DFT-r2SCAN gives LaTa2Ru3 (P4/mmm) a La 5d PDOS at EF (states/eV/La atom) of 0.94, a La 4f PDOS at EF (states/eV/La atom) of 0.16, a Ta 5d PDOS at EF (states/eV/Ta atom) of 0.39 and a Ru 4d PDOS at EF (states/eV/Ru atom) of 0.37.
DFT-r2SCAN gives FeIr5 (P4/mmm) a Fe 3d PDOS at EF (states/eV/Fe atom) of 0.55 and an Ir 5d PDOS at EF (states/eV/Ir atom) of 0.79.
DFT-r2SCAN gives Sc3Cu2Ga2 (Immm) a Sc 3d PDOS at EF (states/eV/Sc atom) of 0.86, a Cu 3d PDOS at EF (states/eV/Cu atom) of 0.093, a Ga 4s PDOS at EF (states/eV/Ga atom) of 0.014 and a Ga 4p PDOS at EF (states/eV/Ga atom) of 0.32.
DFT-r2SCAN predicts that ScNb5C5 (C2/m) has a Sc 3d PDOS at EF (states/eV/Sc atom) of 0.14, a Nb 4d PDOS at EF (states/eV/Nb atom) of 0.54 and a C 2p PDOS at EF (states/eV/C atom) of 0.14.
DFT-r2SCAN predicts that La2Ni4AgAs3 (P-4m2) has a La 5d PDOS at EF (states/eV/La atom) of 0.44, a La 4f PDOS at EF (states/eV/La atom) of 0.079, a Ni 3d PDOS at EF (states/eV/Ni atom) of 0.59, an Ag 4d PDOS at EF (states/eV/Ag atom) of 0.052, an As 4s PDOS at EF (states/eV/As atom) of 0.018 and an As 4p PDOS at EF (states/eV/As atom) of 0.29.
DFT-r2SCAN predicts that Ag3Au5 (P-1) has an Ag 4d PDOS at EF (states/eV/Ag atom) of 0.044 and an Au 5d PDOS at EF (states/eV/Au atom) of 0.073.
DFT-r2SCAN gives Mg2MoRu (P4mm) a Mo 4d PDOS at EF (states/eV/Mo atom) of 0.59 and a Ru 4d PDOS at EF (states/eV/Ru atom) of 0.33.
r²SCAN+rVV10 gives Ba3Pt2Sb4 (C2/m) a Ba 5d PDOS at EF (states/eV/Ba atom) of 0.18, a Pt 5d PDOS at EF (states/eV/Pt atom) of 0.22, a Sb 5s PDOS at EF (states/eV/Sb atom) of 0.015 and a Sb 5p PDOS at EF (states/eV/Sb atom) of 0.30.
DFT-r2SCAN predicts that MgGaAlGe (R3m) has a Ga 4s PDOS at EF (states/eV/Ga atom) of 0.044, a Ga 4p PDOS at EF (states/eV/Ga atom) of 0.29, an Al 3p PDOS at EF (states/eV/Al atom) of 0.080, a Ge 4s PDOS at EF (states/eV/Ge atom) of 0.012 and a Ge 4p PDOS at EF (states/eV/Ge atom) of 0.23.
DFT-r2SCAN gives ZrFeCoGe2 (I-4m2) a Zr 4d PDOS at EF (states/eV/Zr atom) of 0.51, a Fe 3d PDOS at EF (states/eV/Fe atom) of 0.63, a Co 3d PDOS at EF (states/eV/Co atom) of 0.64, a Ge 4s PDOS at EF (states/eV/Ge atom) of 0.013 and a Ge 4p PDOS at EF (states/eV/Ge atom) of 0.10.
DFT-r2SCAN predicts that NbVGa2 (P4/mmm) has a Nb 4d PDOS at EF (states/eV/Nb atom) of 0.50, a V 3d PDOS at EF (states/eV/V atom) of 0.83, a Ga 4s PDOS at EF (states/eV/Ga atom) of 0.023 and a Ga 4p PDOS at EF (states/eV/Ga atom) of 0.098.
DFT-r2SCAN predicts that MgZn5Ga2 (Immm) has a Zn 3d PDOS at EF (states/eV/Zn atom) of 0.010, a Ga 4s PDOS at EF (states/eV/Ga atom) of 0.046 and a Ga 4p PDOS at EF (states/eV/Ga atom) of 0.44.
DFT-r2SCAN predicts that Mn3Ga2Al (Cmmm) has a Mn 3d PDOS at EF (states/eV/Mn atom) of 0.41, a Ga 4s PDOS at EF (states/eV/Ga atom) of 0.007, a Ga 4p PDOS at EF (states/eV/Ga atom) of 0.20 and an Al 3p PDOS at EF (states/eV/Al atom) of 0.21.
DFT-r2SCAN predicts that Zr10MoBi5 (I422) has a Zr 4d PDOS at EF (states/eV/Zr atom) of 1.03, a Mo 4d PDOS at EF (states/eV/Mo atom) of 0.98, a Bi 6s PDOS at EF (states/eV/Bi atom) of 0.013 and a Bi 6p PDOS at EF (states/eV/Bi atom) of 0.11.
DFT-r2SCAN predicts that Ca4GaSn3 (Pmm2) has a Ca 3d PDOS at EF (states/eV/Ca atom) of 0.22, a Ga 4s PDOS at EF (states/eV/Ga atom) of 0.018, a Ga 4p PDOS at EF (states/eV/Ga atom) of 0.33, a Sn 5s PDOS at EF (states/eV/Sn atom) of 0.013 and a Sn 5p PDOS at EF (states/eV/Sn atom) of 0.18.
r²SCAN+rVV10 predicts that Y8SbTe4Se3 (R-3m) has an Y 4d PDOS at EF (states/eV/Y atom) of 0.72, a Sb 5s PDOS at EF (states/eV/Sb atom) of 0.007, a Sb 5p PDOS at EF (states/eV/Sb atom) of 0.076, a Te 5s PDOS at EF (states/eV/Te atom) of 0.005, a Te 5p PDOS at EF (states/eV/Te atom) of 0.089 and a Se 4p PDOS at EF (states/eV/Se atom) of 0.042.